Calculated properties

With r2SCAN meta-GGA, we obtain for an Ag substitutional on Rh (Ag(Rh)) in MgRh2In (space group Fm-3m, cubic) (1/16 substitution) a N(E) within ~0.4 eV of EF of 0.284 states/eV per atom.
Calculations on Hg substituting for Tl (next to 2 At and 4 Br) in Tl4Br3At (space group Cmmm) (1 in 16) with optB88-vdW (remark: doubtful) yield a total magnetization of the cell of 0.335 μ_B and a max. atomic spin moment ms of 0.098 μ_B.
With DFT (PBEsol), we obtain for InNiSb (space group F-43m, cubic) a bulk elastic modulus of 96 GPa.
With HSE06 hybrid DFT, we obtain for the (001) surface of Ba2AuSe (space group Pmmn, orthorhombic) (thickness t = 9.4 Å) a work function φ of 2.25 eV.
With HSE06+D3, we obtain for W3Se4STe (space group P1, triclinic) a density of 9.130 g/cm3, a mean NN distance of 2.481 Å, a lattice parameter along the a axis of 5.683 Å, a lattice constant b of 5.684 Å, a lattice parameter c of 6.947 Å and an avg. distance from S to its 3 NNs of 2.392 Å.
With B1WC, we obtain for Cu4Mg2TiSnS2Te6 (space group Cm, monoclinic) (remark: doubtful: it includes the strain energy of another functional's geometry) a ΔH_mix relative to Cu2MgSnSTe3 (Cm) and Cu2MgTiSTe3 (Cm) of 1.786 meV atom⁻¹.
With r2SCAN meta-GGA, we obtain for a Ga substitutional on Zn (Ga(Zn)) in stannite-type CZGSe (1/4 substitution) a substitutional energy of 0.73 eV.
With SCAN+rVV10, we obtain for the (010) surface of Mg2HgS3 (space group Fdd2, orthorhombic) (thickness t = 12.1 Å) an EA of 4.12 eV.
Calculations on the (100) surface of Pb4SnTe5 (space group I4/mmm, tetragonal) (thickness t = 9.1 Å) with HSE06 hybrid DFT (remark: doubtful: it includes the strain energy of another functional's geometry) yield a γ_surf of 0.22 J m-2.
With HSE06 hybrid DFT, we obtain for a neutral O vacancy (site 1 of 8) in TiGeO4 (space group Cm) (36-atom cell) a calculated maximum gap around the Fermi energy of 3.377 eV and a calculated energy gap between occupied and unoccupied states of 3.377 eV.
With DFT (PBEsol), we obtain for Ru substituting for Fe (next to 8 Fe) in Fe6Si (space group R-3m) (1 in 24) a substitutional energy of 0.77 eV.
Calculations on the (11-20) surface of W2TiSiC4 (space group P3m1, trigonal) (thickness t = 8.0 Å) with r2SCAN meta-GGA yield a γ_surf of 1.97 J m-2.
With HSE06 hybrid DFT, we obtain for CaY2Au2AgIn3 (space group Imm2, orthorhombic) an average volume per atom of 23.2 Å3/atom.
With DFT (PBEsol), we obtain for a Zn substitutional on Al (Zn(Al)) (13-fold site) in IrAl2 (space group P31m, trigonal) (1/36 substitution) a substitutional energy of 0.79 eV.
Calculations on SrCaGaSi (space group Amm2) with N12 yield a N(E) within ~0.4 eV of EF of 0.472 states/eV per atom.
Calculations on a two-dimensional structure of TiSn4S8Se2 (space group C2/m, monoclinic) (N = 2 layers) with TM yield a calculated E_gap of 0.38 eV.